First-principles data

Ga on As's site next to a vacancy of As in zinc-blende GaAs [F-43m] (charge +2, spin 1/2, about Cs symmetry, nucleus: As with 4 Ga at 2.44 to 2.47 Å, 3.99 Å from the atom with the most spin, mean of 2 alike) was studied in HSE06 hybrid DFT (remark: probably depends on the cell's size), where its ⁷⁵As nuclear quadrupole coupling constant equals 18.2 MHz, its EFG asymmetry parameter η equals 0.31, its ∫(ρ↑ − ρ↓) dV over the atom's Voronoi cell equals 0.070 electrons, its net s-electron spin within the atom's projector augmented-wave sphere equals 0.003 electrons, its p contribution to the site's PAW-sphere spin magnetisation equals 0.038 electrons and its d-projected spin magnetization within the atom's PAW sphere equals 0.001 electrons.